the reaction CCNH2* → CNH2* + C* on Co(0001) / rev-vdW-DF2 (remark: this method missed its lab check) / intrinsic activation energy of the surface step, from the adsorbed reactant 0.93 eV
gas-phase dissociation Zr(iPr)(OMe)3 → Zr(iPr)(OMe)2 + OCH3 / r2SCAN-D4//ωB97X-D3(BJ) (remark: not checked against measurements) / dissociation energy at 0 K 4.79 eV
initially bare Si(100), with buckled dimers (p(2×2)), then modified (added H: 10.2 per nm²), recoil ejection of SiH2 from the surface, kick along the outward normal to the group SiH2 as a whole, which has 2 Si-Si bonds to the surface and whose Si lies 1.27 Å below the highest atom, 1.18 nm² cell at 0 K, one trajectory after a recoil of 6.548 eV / r2SCAN molecular dynamics / force on the SiH2 group directed back towards the surface at 8.41 fs 3.05 eV/Å / force on the SiH2 group directed back towards the surface at 18.07 fs 3.62 eV/Å / force on the SiH2 group directed back towards the surface at 29.02 fs 3.28 eV/Å / force on the SiH2 group directed back towards the surface at 45.3 fs 2.20 eV/Å / force on the SiH2 group directed back towards the surface at 73.9 fs 0.8 eV/Å / force on the SiH2 group directed back towards the surface at 124.5 fs 0.14 eV/Å
amorphous form of InGaZnO4, O atom (bonded to 1 In and 3 Ga; 2.99 Å from the defect) at an O vacancy (charge +2; the missing O was bonded to 1 In, 2 Ga and 1 Zn; nearest metals Ga at 2.2 Å, Ga at 2.2 Å, In at 2.3 Å, Zn at 2.7 Å and In at 3.3 Å) / LAK on r2SCAN geometries (remark: such values missed their lab check; a learned potential made the glass) / C_Q (e²qQ/h) of ¹⁷O 2.85 MHz